Calculated properties

Ga6Al4As5P3Sb2 [C2] by B1WC (remark: doubtful: it includes the strain energy of another functional's geometry) -> energy of mixing ΔE_mix (reference states: Ga₃Al₂P₄Sb and Ga₃Al₂As₄Sb, both in space group Imm2) 3.743 meV/atom